First-principles data

compound  symmetry  method  remark  formation energy from the elements [eV/atom]
Mo2W3C5  Amm2, orthorhombic  AM05  doubtful: it includes the strain energy of another functional's geometry  -0.2
MgSc3Pd2  P4/mmm, tetragonal  r2SCAN+SOC  -  -0.6
W2ReS5Te  Cm  rev-vdW-DF2  doubtful: it includes the strain energy of another functional's geometry  -0.6
Sn4Se3S3  P2/m, monoclinic  LDA  -  -0.4